Simulation summary

| Compound | Symmetry | System | Functional | Remark | Result |
|---|---|---|---|---|---|
| one bromine atom introduced into the amorphous Ta2N structure | - | in one cell, at the highest saddle of the easiest endless path, with nearby atoms Ta 2.42, Ta 2.43, Ta 2.56, N 2.66, Ta 2.67, N 2.72, N 2.73, Ta 2.76, Ta 2.95 Å away | r2SCAN meta-GGA | a learned potential made the glass | partial charge on bromine from Bader analysis -0.76 e; est. partial vol. of Br 22.5 Å^3; largest shift in a host atom's position (one tantalum atom) 0.85 angstrom |
| adsorption of WF6 on InP(100)-(2×2) with P–P dimers, each bonded to one H | - | associative (non-dissociative) adsorption at 0.72 nm⁻² | HSE06-D3//r2SCAN+rVV10 | not checked against measurements | electronic adsorption energy ΔE_ads, exothermic negative -0.71 eV |
| amorphous Y2O3 | - | one N2 molecule, at one cell's bottleneck, in a ring of 4 Y and 4 O atoms, centred 1.6 Å from the nearest atom of the undisturbed glass, closest contact N to O 2.19 Å | r2SCAN on r2SCAN+rVV10 geometries | not checked against measurements; a learned potential made the glass; bonds of the glass change; the gas is partly an ion, which semilocal DFT favours; a lower path may be missing | activation energy of permeability (peak of the lowest-barrier path across the glass, gas-phase reference) 3.63 eV; diffusion energy barrier ΔE_diff (top of the easiest pathway through the glass, with the lowest-energy site as zero) 2.33 eV |
| the aqueous equilibrium [Pt(CH3N5)(OH)(H2O)2]⁺ + CH2N5⁻ ⇌ [Pt(CH2N5)2(H2O)2] + H2O | - | ligand, in any protonation state: 5-aminotetrazolate | DLPNO-CCSD(T)/CBS//B3LYP-D4 plus ωB97M-V/SMD solvation with no outer waters | the same calculation in ωB97M-V/SMD missed its lab check; the method's mean absolute error on like measurements is 9.5 log units | lg K for complex formation at 25 °C 14.2 |
| Mg-doped BAs (F-43m, 3.12% of B sites substituted, 1.1×10²¹ cm⁻³) | - | neutral dopants in a periodic supercell, undoped r2SCAN lattice parameters | r2SCAN meta-GGA | not checked against measurements | average linear lattice expansion if the cell were free to relax 0.758 %; solute lattice expansion coefficient (linear strain per solute number density) 6.64 Å^3; theoretical strain-only band gap change ΔEg on doping 0.024 eV |
| interstitial O near the interface of orthorhombic HfO2(100) on amorphous SiO2 | - | 4.8 Å into the amorphous SiO2 from interface 1, bonded to 2 Si at charge 0, bonded to 2 Si at charge -2, Fermi level at the VBM of orthorhombic HfO2, against O2 molecules | HSE06 hybrid DFT | one site in one model; the defect moves or rebonds away from this site; its depth differs with its charge; not checked against measurements | E_form(q = -1) 5.08 eV; E_form(q = -2) 7.62 eV |
| amorphous Ta2O5 with 4.7×10¹⁴ OH/cm² | - | reaction O-Hf(NMe2)3* + H2O → O-Hf(NMe2)2(OH)* + HNMe2 (co-reactant's ligand exchange; following O-H* + Hf(NMe2)4 → O-Hf(NMe2)3* + HNMe2; the grafted Hf is bonded to one O and one OH of the surface), 1.27 nm² supercell | r2SCAN+rVV10 | this method missed its lab check on barriers; a barrierless path may exist; a lower path may exist; one patch of a glass that a learned potential made; the starting surface has a lower form | activation energy from the adsorbed state 0.01 eV; energy of the transition state above the separated reactants -0.78 eV |
| gas-phase ion-pair formation e⁻ + PH2(NMe2) → PH2⁻ + NMe2⁺ (rearranged) + e⁻ | - | - | ωB97M-V//ωB97X-D3(BJ) | not checked against measurements | 0 K thermochemical limit for the reaction 7.36 eV |
| cyclo[CCHCHCHCH] adsorbed on Ir(211) precovered with 5.5 O per nm² | - | supercell area of 1.09 nm² | r2SCAN+rVV10//rev-vdW-DF2 | the same calculation in rev-vdW-DF2 missed its lab check on clean surfaces | formation energy referenced to gas-phase CH4 and H2 5.38 eV; ΔE_ads relative to the clean surface (positive = weaker adsorption) 1.02 eV |
| Zr(C2H4)Cp2Cl adsorbed on Al-terminated D023-ZrAl3(110) | - | - | r2SCAN+rVV10//rev-vdW-DF2 | the same calculation in rev-vdW-DF2 missed its lab check | formation energy taking Zr(s), CH4(g), HCl(g) and H2(g) as the reference states 9.92 eV |
| cod adsorbed on Al/Cu-terminated θ-CuAl2(101) | - | cod: 1,5-cyclooctadiene | detailed balance with unit sticking on r2SCAN+rVV10//rev-vdW-DF2 | the same calculation in rev-vdW-DF2 missed its lab check on binding energies | log10(k_des/s⁻¹) at 200 °C 9.5; log10(k_des/s⁻¹) at 300 °C 10.7; log10(k_des/s⁻¹) at 400 °C 11.4 |
| Ga-Zn-O in the amorphous phase (Ga:Zn at. ratio 2:1) | - | Ga atom (bonded to 4 O; 3.51 Å from the defect) at an O vacancy (charge +2; the missing O was bonded to 2 Ga and 1 Zn; nearest metals Ga at 1.8 Å, Zn at 2.3 Å, Ga at 2.4 Å, Ga at 3.1 Å and Ga at 3.1 Å) | r2SCAN meta-GGA | not checked against measurements; a learned potential made the glass; without the cell's charged background, about 0.2 eV higher per unit of positive charge; with the core hole its sign may differ | Ga 1s binding energy shift in the initial-state approximation, relative to the Ga mean in the pristine film 0.27 eV; initial-state Ga 1s core-level binding energy shift relative to the same atom in the defect-free structure -0.05 eV |
| the gas-phase dissociative electron attachment e⁻ + AlMe2(CH2Ph) → AlMe(CH2Ph)⁻ + CH3 | - | - | CCSD(T)//ωB97X-D3(BJ) | not checked against measurements | 0 K thermochemical limit for the reaction 2.24 eV |
| reaction HfCp2* → Hf(Cp)* + (Cp)* on Si-terminated HfSi(210) (axes b < c < a) | - | - | optB88-vdW//rev-vdW-DF2 | this method puts whole depositions too far uphill | ΔE_rxn (species adsorbed separately) -0.29 eV |
| interstitial F hopping along the Σ3 (112)[1-10] symmetric tilt grain boundary in NiAl with the CsCl structure | - | - | RPBE | not checked against measurements | energy barrier to migration along [1-10] 0.75 eV; energy barrier to migration along [11-1] 0.90 eV; migration barrier along the easiest direction, referenced to bulk 0.44 eV; migration barrier in the easiest direction minus the bulk's, plus the segregation energy -0.36 eV |
| SiO2 | P42/mnm | rutile-type structure, in tension along [110], other stresses relaxed | r2SCAN meta-GGA | - | strain energy at 1% tensile strain 1.4 meV/atom; strain energy at 2.5% tensile strain 8.2 meV/atom |
| (CH3)2NNH2(ads) → N(CH3)2(ads) + NH2(ads) on O-covered Mo(110), initial O coverage 10.7 atoms nm⁻² | - | supercell area of 1.12 nm² | harmonic transition-state theory on r2SCAN+rVV10//rev-vdW-DF2 | the same calculation in rev-vdW-DF2 missed its lab check on clean surfaces' barriers; the layer rearranges into a higher form than its reference, and a lower one may exist; the layer has a lower arrangement that the search missed | log10 of the forward rate coefficient in s⁻¹ at 200 °C 5.8; log10 of the forward rate coefficient in s⁻¹ at 300 °C 7.2; log10 of the forward rate coefficient in s⁻¹ at 400 °C 8.1 |
| rock salt GaN with Mg on 25% of the cation sites and Ge on 25% of the cation sites | - | stress-free, one quasi-random Ga24Mg12Ge12N48 cell | r2SCAN+rVV10 | this method missed its lab check | energy above the wurtzite phase 556.0 meV per formula unit |
| ferroelectric orthorhombic (Pca2_1) Hf0.5Zr0.5O2(001) sandwiched between short-circuited Ni(001) electrodes | - | 10 cation planes thick, ordered alloy, fcc Ni strained to the oxide's in-plane lattice, abrupt single-domain model, P relative to fluorite (cubic), interface that P is directed away from | r2SCAN+rVV10 | not checked against measurements | O(film)–Ni(electrode) contacts per unit interface area 15.1 per nm²; smallest interatomic separation between film-side O and electrode-side Ni 1.87 angstrom; mean interfacial bond length between film O and electrode Ni 1.96 angstrom; Hf(film)–Ni(electrode) contacts per unit interface area 9.5 per nm²; smallest interatomic separation between film-side Hf and electrode-side Ni 2.75 angstrom; mean interfacial bond length between film Hf and electrode Ni 3.15 angstrom |
| amorphous Si40O40N18C10H14 cell representing SiOCN with 11 at.% H | - | reaction Si-O + H2S → Si-SH + H-O of one molecule with one Si-O bond, pre-reaction complex at one 1.63 Å bond chosen for a low-energy transition state, attacked Si bonded to 4 O, leaving O bonded to 2 Si, Si–O–Si angle 144° | r2SCAN+rVV10 | the glass is a bond-switching model | Bader atomic charge Q of the attacked silicon centre 3.26 e; q_Bader(leaving O) -1.63 e; net atomic charge of the molecule's S from Bader analysis 0.02 e; Bader charge q(H) of the transferred atom 0.00 e |
| inward diffusion of B at the Al/Co-terminated CoAl(110) surface | - | 1.5 B atoms/nm², from its most stable site on the surface to that up to 2.15 Å deep | r2SCAN+rVV10 + harmonic transition-state theory on rescaled rev-vdW-DF2 geometries and vibrations | not checked against measurements; the slab may have a lower magnetic state | log10 k (k in s⁻¹) at 200 °C -7.4; log10 k (k in s⁻¹) at 300 °C -3.9; log10 k (k in s⁻¹) at 400 °C -1.4 |
| a free-standing (0001) film of 6 cation layers cut from hexagonal (P-3m1) La2O3 | - | indexed on a 3.9 × 3.9 × 6.1 Å cell, 2×2 cell, bare, doped with 1 Hf for La and 1 N for O per 53 Å² cell, dopants in the second cation layer | r2SCAN on r2SCAN+rVV10 geometries | the same calculation in r2SCAN+rVV10 missed its lab check | segregation energy from the film's middle (negative if favorable) -0.272 eV per Hf |
| In-Ga-Zn oxide (amorphous, 1:1:4 metal atomic ratio) | - | Zn atom (bonded to 4 O; 3.41 Å from the defect) at interstitial H (charge -1; as H on metal; nearest metals Zn at 1.6 Å, Zn at 1.8 Å, Zn at 2.7 Å, Zn at 3.0 Å and Ga at 3.1 Å) | HSE06 on r2SCAN geometries | such values missed their lab check; a learned potential made the glass; usually not the lowest form at this charge | C_Q(⁶⁷Zn) -22.9 MHz |
| H2O2 adsorbed on bare Pd(111) | - | coverage 0.95 per nm², intact | rev-vdW-DF2 | the same calculation in r2SCAN+rVV10 missed its lab check; at best metastable, as a reacted form is lower in r2SCAN+rVV10 | electronic adsorption energy ΔE_ads, exothermic negative -0.49 eV |